Q: What does PBEsol give for AlBNSb (Pmm2)?
A: The E_f is -0.05 eV atom⁻¹.

Task: estimate the PBEsol+DMFT result for AgCoTe4 (P2/m) (at 0.5 GPa).
Answer: maximum PM-phase persistent d-shell moment 0.116 Bohr magnetons, maximum short-time (τ = 0) d-shell moment 1.351 Bohr magnetons and quasiparticle mass enhancement 1/Z 1.114

Q: What does PBEsol give for ZnCuSr2 (R3m) (+3.6% uniaxial strain along [11-20], other dimensions held) (remark: without LO-TO splitting)?
A: The highest phonon wavenumber at q = 0 (without LO–TO splitting) is 166 cm^-1.

Q: What does HSE06 give for Be4SO3 (Amm2)?
A: The computed direct gap E_g,dir is 4.199 eV.

Task: estimate the SevenNet-0 (machine-learned potential) result for IrMn3Hf2 (R-3m) (-2% biaxial strain in the (11-20) plane) (remark: not the ground state; doubtful: it relaxed to a cell whose proportions differ from the given one's by over 8%; without LO-TO splitting).
Answer: highest phonon wavenumber at q = 0 (without LO–TO splitting) 314 cm^-1

Task: estimate the r2SCAN result for AgPt (P63/mmc).
Answer: phonon-limited basal-plane resistivity at 300 K 4.164 μΩ-cm, ρ_c (phonon-limited, 300 K) 4.471 μΩ-cm, electron-phonon interaction constant lambda 0.222 and electronic mean free path ℓ at 300 K 25.61 nm

Task: estimate the WC result for V2CuO4 (Fd-3m) (remark: not the ground state).
Answer: net magnetic moment μ 0.40 Bohr magnetons per atom

Task: estimate the PBEsol result for Al2GaIn2As5 (I-4m2).
Answer: transverse acoustic velocity v_T in polycrystalline form 2.639 km/s and Debye temperature derived from elastic moduli 300.0 K